Calculated properties

## 4-atom Bi cluster on the Cu(111) surface, most stable configuration found, no reaction with the surface
r²SCAN+rVV10 results
remark: this method missed its lab check; a larger cell may hold a lower, longer shape
energy gain per atom on clustering of isolated adatoms (positive if clustering is favourable): 0.29 eV
detachment energy of one atom to an isolated adatom: 0.39 eV
cohesive energy per atom of the adsorbed cluster, including its bonding to the surface, vs. free atoms (positive = bound): 3.28 eV
fragmentation energy into adsorbed clusters of 2 and 2 atoms: 0.56 eV

## 4-atom Cu cluster on H-passivated Si(111) with one H per surface Si atom, most stable configuration found, no reaction with the surface
DFT-PBEsol results
remark: the same calculation in r2SCAN+rVV10 missed its lab check; an atom lies within the surface; includes the cost of raising sunken adatoms to the surface; rests on an intact structure that is metastable against reacting with the surface
energy gain per atom on clustering of isolated adatoms (positive if clustering is favourable): 0.12 eV
detachment energy of one atom to an isolated adatom: 0.70 eV

## a 2-atom Cu cluster on α-cristobalite SiO2(101) with 4.9 Si-CH3 per nm², lowest form found, unreacted with the surface
rev-vdW-DF2 results
remark: the same calculation in r2SCAN+rVV10 missed its lab check; a cluster changed between flat and heaped in this method
energy gain per atom on clustering of isolated adatoms (positive if clustering is favourable): 1.22 eV
detachment energy of one atom to an isolated adatom: 2.44 eV
formation energy per atom relative to the bulk metal: 2.12 eV
cohesive energy per atom of the adsorbed cluster, including its bonding to the surface, vs. free atoms (positive = bound): 1.47 eV

## a 5-atom In cluster on bare tetragonal W2N(001), of the β-Mo2N type, lowest form found, unreacted with the surface
r²SCAN+rVV10 results
remark: this method missed its lab check; the program warned about an electronic state; the slab's magnetism may be an artefact; the surface is metastable, as it has a lower form
energy gain per atom on clustering of isolated adatoms (positive if clustering is favourable): 0.02 eV
detachment energy of one atom to an isolated adatom: 0.03 eV
cohesive energy per atom of the adsorbed cluster, including its bonding to the surface, vs. free atoms (positive = bound): 3.53 eV
fragmentation energy into adsorbed clusters of 3 and 2 atoms: 0.29 eV

## supported Pd_3 cluster on bare TiN(100), most stable configuration found, no reaction with the surface
RPBE results
remark: the same calculation in r2SCAN+rVV10 missed its lab check
energy gain per atom on clustering of isolated adatoms (positive if clustering is favourable): 0.37 eV
detachment energy of one atom to an isolated adatom: 0.64 eV
cohesive energy per atom of the adsorbed cluster, including its bonding to the surface, vs. free atoms (positive = bound): 2.23 eV

## a 2-atom W cluster on θ-TaN(0001), with a full layer of NH in the places of the next N, lowest form found, unreacted with the surface
DFT-PBEsol results
remark: the same calculation in r2SCAN+rVV10 missed its lab check; rests on an intact structure that is metastable against reacting with the surface; an idealized termination
energy gain per atom on clustering of isolated adatoms (positive if clustering is favourable): 0.33 eV
detachment energy of one atom to an isolated adatom: 0.66 eV
formation energy per atom relative to the bulk metal: 3.73 eV
cohesive energy per atom of the adsorbed cluster, including its bonding to the surface, vs. free atoms (positive = bound): 5.42 eV

## cluster of 6 Pt atoms on the clean W termination of WC(0001), most stable configuration found, no reaction with the surface
r²SCAN+rVV10 results
remark: this method missed its lab check; a larger cell may hold a lower, longer shape
energy gain per atom on clustering of isolated adatoms (positive if clustering is favourable): 0.15 eV
detachment energy of one atom to an isolated adatom: 0.28 eV
formation energy per atom relative to the bulk metal: -0.74 eV
cohesive energy per atom of the adsorbed cluster, including its bonding to the surface, vs. free atoms (positive = bound): 6.85 eV
fragmentation energy into adsorbed clusters of 4 and 2 atoms: 0.41 eV
fragmentation energy into adsorbed clusters of 3 and 3 atoms: 0.40 eV

## Cu_2 cluster on monolayer MoTe2, most stable configuration found, no reaction with the surface
DFT-PBEsol results
remark: the same calculation in r2SCAN+rVV10 missed its lab check
energy gain per atom on clustering of isolated adatoms (positive if clustering is favourable): 0.35 eV
detachment energy of one atom to an isolated adatom: 0.70 eV
formation energy per atom relative to the bulk metal: 1.98 eV
cohesive energy per atom of the adsorbed cluster, including its bonding to the surface, vs. free atoms (positive = bound): 2.10 eV